Within optB88-vdW, the AlGa₂Ir₃ (1 0 1) surface (P4/mmm, no. 123) (slab thickness = 8.6 Å) is found to have a DOS within ~0.2 eV of EF of 0.336 states/eV per atom.
Within HSE06, lutetium at the scandium position (site 1 of 2) in In₂N₇Sc₄Y (C2/m, no. 12) (8.33% Lu doping) is found to have a calculated largest eigenvalue gap in the neighborhood of the Fermi level of 1.938 eV and a calculated occupied-unoccupied gap of 1.938 eV.
Bromine at the tellurium position in OSr₂Te (Cmcm, no. 63) (1 out of 8) was studied in TM (remark: doubtful: it includes the strain energy of another functional's geometry), where its ΔE_sub equals 0.28 eV.
Within r²SCAN+rVV10, the O₆Ta₂Ti (0 0 1) surface (P4₂/mnm, no. 136) (slab thickness = 8.9 Å) is found to have an electron affinity of 3.62 eV.
Within HSE12s, the Cs₅F₄H (1 1 0) surface (I4/m, no. 87) (slab thickness = 13.4 Å) is found to have a calculated bandgap of 3.20 eV.
N₆ScZr₅ (C2/m, no. 12) was studied in HSE06, where its calculated bandgap equals 0.00 eV.
MoTa₄ (R-3m, no. 166) was studied in r²SCAN+rVV10, where its DOS within ~0.2 eV of EF equals 1.038 states/eV per atom.
Hf3RhCo2 (P4/mmm) was studied in PBEsol+DMFT, where its largest paramagnetic-state d-shell local moment at long times equals 0.540 μB and its largest equal-time local magnetic moment of any d shell equals 1.495 μB.
Within r²SCAN, selenium at the phosphorus position (4-fold site) in Ag₂P₄Sr₃Zn₂ (P-3m1, no. 164) (1 out of 16) is found to have a ΔE_sub of -0.41 eV.
Within PBEsol, RbMn5S8 (C2/m) is found to have a formation energy per atom of -0.74 eV atom⁻¹.
the BaPd₂Sn₂ (1 0 0) surface (P4/nmm, no. 129) (slab thickness = 9.5 Å) was studied in HISS+SOC (remark: doubtful: it includes the strain energy of another functional's geometry), where its surface energy γ equals 0.78 J/m².
Within Stillinger-Weber (force field), Cd₂HgTe₆Zn₃ (P31m, no. 157) is found to have a compression modulus of 48 GPa.